Calculations on Ca$_{2}$BiO$_{4}$ [Fd$\bar{3}$m] with HSE06 hybrid DFT yield a magnitude of the largest O magnetic moment within atomic spheres of 0.19 μ_B.
Calculations on C$_{10}$H$_{10}$Cu$_{2}$O$_{12}$ [P2$_{1}$/c] with HSE06 hybrid DFT yield a magnitude of the largest Cu magnetic moment within atomic spheres of 0.79 μ_B.
Calculations on TiAu$_{8}$Zn$_{2}$ [C2/m] with HSE06 hybrid DFT yield a magnitude of the largest Ti magnetic moment within atomic spheres of 0.92 μ_B.
Calculations on Cs$_{2}$Li$_{3}$FeO$_{4}$ [Ibam] with HSE06 hybrid DFT yield a magnitude of the largest Fe magnetic moment within atomic spheres of 3.74 μ_B and a magnitude of the largest O magnetic moment within atomic spheres of 0.19 μ_B.